DFT results

At the PBEsol on HSE06 geometries level, Si on the Hf site paired with W on the Hf site in m-HfO2 (charge -1, spin 1/2, about C1 symmetry, nucleus: W with 7 O at 2.04 to 2.18 Å, part of the defect and with the most spin) (remark: transition-metal guests' couplings missed their lab check; may be spin-contaminated; the orbital term is left out, and may be large; the isotropic part lacks core polarization) shows an axial ¹⁸³W hyperfine coupling b (A∥ = a + 2b) of -17.9 MHz.